Calculated properties

formula	case	theory	remark	result
amorphous WO$_3$ with 4.1 OH/nm² (model of the native oxide on W)	reaction EtOH → OEt* + H* (by O-H scission; EtOH = ethanol), cell footprint 1.46 nm², gas pressure set to 10 Pa	transition-state theory on optB88-vdW//r²SCAN+rVV10	r2SCAN+rVV10 missed its lab check on sticking probabilities; one patch of a glass that a learned potential made; with estimated vibrations	Arrhenius E$_a$ of the reaction from the adsorbed state at 250 °C 1.02 eV; base-10 logarithm of the unimolecular rate constant from the adsorbed state in s⁻¹ at 250 °C 3.7; log10 of the rate constant of the reverse reaction in s⁻¹ at 250 °C 5.4; lg(r$_f$ / s⁻¹) per site, reverse reaction excluded, T = 250 °C -1.1
clean TiN(100)	reaction HfCl4 → HfCl3* + Cl* at a full inhibitor layer of 3-hexyne (bound by hexyne → C6H9* + ½ H2; 2.8 per nm²), less one molecule per cell,, cell footprint 1.78 nm², gas pressure set to 10 Pa	transition-state theory on r²SCAN+rVV10	not checked against measurements; its electronic state is in doubt; with estimated vibrations	Arrhenius E$_a$ of the reaction from the adsorbed state at 250 °C 0.95 eV; log10 of the prefactor of the reaction from the adsorbed state in s⁻¹ at 250 °C 13.1; base-10 logarithm of the unimolecular rate constant from the adsorbed state in s⁻¹ at 250 °C 4.0; log10 of the rate constant of the reverse reaction in s⁻¹ at 250 °C 11.2; lg(r$_f$ / s⁻¹) per site, reverse reaction excluded, T = 250 °C 3.7
amorphous SiO$_2$ with 4.1 OH per 100 Å² of surface	reaction O-H* + Ta(NMe2)5 → O-Ta(NMe2)4* + HNMe2 (Ta(NMe2)5 = pentakis(dimethylamido)tantalum) at a full inhibitor layer of bis(dimethylamino)dimethylsilane (bound by SiMe2(NMe2)2 + H* → SiC4H12N* + C2H7N; 2.1 per nm²), cell footprint 1.45 nm², gas pressure set to 10 Pa	transition-state theory on rev-vdW-DF2//r²SCAN+rVV10	not checked against measurements; an unconfirmed saddle; one patch of a glass that a learned potential made; the slab has a lower form; with estimated vibrations	Arrhenius E$_a$ of the reaction from the adsorbed state at 250 °C 1.50 eV; base-10 logarithm of the unimolecular rate constant from the adsorbed state in s⁻¹ at 250 °C -4.5; log10 of the rate constant of the reverse reaction in s⁻¹ at 250 °C 10.5; log10 of the probability of reaction per gas-surface collision at 250 °C -18.0
clean tungsten (110) surface	reaction Hf(NMe2)4 → C8H23HfN4* + H* (by C-H scission; Hf(NMe2)4 = tetrakis(dimethylamido)hafnium) at a full inhibitor layer of 1-hexyne (bound by BuCCH → C6H9* + ½ H2; 5.4 per nm²), less one molecule per cell,, cell footprint 1.48 nm², gas pressure set to 10 Pa	transition-state theory on optB88-vdW//r²SCAN+rVV10	not checked against measurements; with estimated vibrations	Arrhenius E$_a$ of the reaction from the adsorbed state at 250 °C 1.55 eV; base-10 logarithm of the unimolecular rate constant from the adsorbed state in s⁻¹ at 250 °C -6.4; log10 of the probability of reaction per gas-surface collision at 250 °C -19.3
amorphous Al$_2$O$_3$ with 7.2 OH per 100 Å² of surface	reaction [C3H4F3S]* + MoO2Cl2 → Cl* + [C3H4F3S]MoO2Cl at a full inhibitor layer of CF3C2H4SH (bound by CF3C2H4SH + OH* → C3H4SF3* + H2O; 2.7 per nm²), less one molecule per cell,, cell footprint 1.11 nm², gas pressure set to 10 Pa	transition-state theory on optB88-vdW//r²SCAN+rVV10	not checked against measurements; an unconfirmed saddle; one patch of a glass that a learned potential made; other bonds change too; the slab has a lower form; with estimated vibrations	Arrhenius E$_a$ of the reaction from the adsorbed state at 400 °C 0.34 eV; base-10 logarithm of the unimolecular rate constant from the adsorbed state in s⁻¹ at 400 °C 10.7; log10 of the probability of reaction per gas-surface collision at 400 °C 0.0
amorphous Si3N4 with 4.3 NH2 and 4.3 NH per nm²	reaction N-H* + Ta(NtBu)(NMe2)3 → N-Ta(NtBu)(NMe2)2* + HNMe2 (Ta(NtBu)(NMe2)3 = (tert-butylimido)tris(dimethylamido)tantalum), 1.16 nm² cell, gas at 10 Pa	transition-state theory on r²SCAN+rVV10	this method missed its lab check on sticking probabilities; crowded by its periodic images; its edge-sharing tetrahedra may be unusually reactive; one patch of a glass that a learned potential made; the slab has a lower form	Arrhenius E$_a$ of the reaction from the adsorbed state at 250 °C 0.45 eV; log10 of the prefactor of the reaction from the adsorbed state in s⁻¹ at 250 °C 11.1; base-10 logarithm of the unimolecular rate constant from the adsorbed state in s⁻¹ at 250 °C 6.7; log10 of the rate constant of the reverse reaction in s⁻¹ at 250 °C 6.8; log10 of the probability of reaction per gas-surface collision at 250 °C -2.5
bare Ru(0001)	reaction HfCpCl3 → Hf(C5H5)Cl2* + Cl* (HfCpCl3 = trichloro(cyclopentadienyl)hafnium) at a full inhibitor layer of (dimethylamino)trimethylsilane (bound by SiMe3(NMe2) → SiC5H14N* + ½ H2; 1.9 per nm²), 1.57 nm² cell, gas at 10 Pa	transition-state theory on rev-vdW-DF2//r²SCAN+rVV10	not checked against measurements; from a constrained structure, not a true saddle; the inhibitors move aside, over an unknown barrier; the top may be a constrained point on the way into the layer; with estimated vibrations	Arrhenius E$_a$ of the reaction from the adsorbed state at 250 °C 0.57 eV; base-10 logarithm of the unimolecular rate constant from the adsorbed state in s⁻¹ at 250 °C 6.6; log10 of the rate constant of the reverse reaction in s⁻¹ at 250 °C 2.6; lg(r$_f$ / s⁻¹) per site, reverse reaction excluded, T = 250 °C -3.8
clean molybdenum (110) surface	reaction Mo(CO)6 → Mo(CO)5* + CO* at a full inhibitor layer of 1,2,4-triazole (bound by triazole → C2H3N3*; 2.6 per nm²), cell footprint 1.54 nm², gas pressure set to 10 Pa	transition-state theory on r²SCAN+rVV10	not checked against measurements; from a constrained structure, not a true saddle; the inhibitors move aside, over an unknown barrier; the top may be a constrained point on the way into the layer; with estimated vibrations	Arrhenius E$_a$ of the reaction from the adsorbed state at 250 °C 0.08 eV; log10 of the prefactor of the reaction from the adsorbed state in s⁻¹ at 250 °C 10.8; base-10 logarithm of the unimolecular rate constant from the adsorbed state in s⁻¹ at 250 °C 10.0; log10 of the probability of reaction per gas-surface collision at 250 °C -1.4